Calculations on an N vacancy (charge +3; 5.1 Å into the amorphous Si3N4 from the interface at the Ga face (0001) of GaN; nearest its centre are N at 2.6 Å, Si at 2.7 Å and N at 2.8 Å) in a stack of Si3N4/GaN structure with polar interfaces with PBEsol on HSE06 geometries (remark: atoms' shifts narrowly missed their lab check; one small model of the interface; includes a wider rearrangement of the stack; a lower structure may be missing) yield an initial-state N 1s binding-energy shift caused by the defect (one atom 3.0 Å from the defect's centre, the highest in value of 4 sorts there) of 1.11 eV, an initial-state Si 2p binding-energy shift caused by the defect (one atom 3.0 Å from the defect's centre, the 3rd highest in value of 3 sorts there) of 0.44 eV, an initial-state Si 2p binding-energy shift caused by the defect (one atom 3.0 Å from the defect's centre, the 2nd highest in value of 3 sorts there) of 0.93 eV, an initial-state Si 2p binding-energy shift caused by the defect (one atom 3.0 Å from the defect's centre, the highest in value of 3 sorts there) of 1.53 eV, an initial-state N 1s binding-energy shift caused by the defect (one atom 3.1 Å from the defect's centre, the lower in value of 2 sorts there) of 0.83 eV and an initial-state N 1s binding-energy shift caused by the defect (one atom 3.1 Å from the defect's centre, the higher in value of 2 sorts there) of 0.90 eV.